Calculated properties

Crystal & Symmetry & System & Method & AMSET-predicted Seebeck coefficient α at 900 K for 10¹⁹ cm⁻³ electron doping [uV/K] & (S²σ)_max (n-type, T = 900 K, AMSET) [μW/(cm K²)] & AMSET power factor at 900 K and optimal electron doping along the most favourable axis [μW/(cm K²)] & Thermoelectric power factor (PF) anisotropy ratio, best/worst axis, with electron doping optimised for the best axis (AMSET, T = 900 K) & Peak dimensionless figure of merit for electron carriers at 900 K with an assumed phonon thermal conductivity κ$_{ph}$ \\
\hline
indium oxide (In$_{16}$O$_{17}$) & Cm, monoclinic & temperature: 900, bands: hse06, carriers: electrons, doping: 19 & AMSET without the carriers' screening of phonons (r2SCAN's bands fitted to HSE06's, with spin-orbit coupling) & -249 & 3.3 & 4.8 & 1.9 & 0.24 \\
tetragonal lead tungstate & - & temperature: 900, bands: hse06, carriers: electrons, doping: 19 & AMSET without the carriers' screening of phonons (r2SCAN's bands fitted to HSE06's, with spin-orbit coupling) & -550 & 4.0 & 5.6 & 6.0 & 0.33 \\
Zr$_{10}$Co$_9$CuSn$_2$Bi$_8$ & P$\bar{4}$, tetragonal & temperature: 900, bands: hse06, carriers: electrons, doping: 19 & AMSET without the carriers' screening of phonons (r2SCAN's bands fitted to HSE06's, with spin-orbit coupling) & -528 & 27.8 & 50.6 & 3.1 & 1.33 \\
thallium bismuth sulfide (TlBiS$_4$) & Pcca, orthorhombic & temperature: 900, bands: hse06, carriers: electrons, doping: 19 & AMSET without the carriers' screening of phonons (r2SCAN's bands fitted to HSE06's, with spin-orbit coupling) & -356 & 7.3 & 8.6 & 1.4 & 0.54 \\
sodium molybdenum oxide (NaMoO$_2$) & P$\bar{1}$, triclinic & temperature: 900, bands: hse06, carriers: electrons, doping: 19 & AMSET without the carriers' screening of phonons (r2SCAN's bands fitted to HSE06's, with spin-orbit coupling) & -600 & 12.4 & 30.7 & 191.6 & 0.88 \\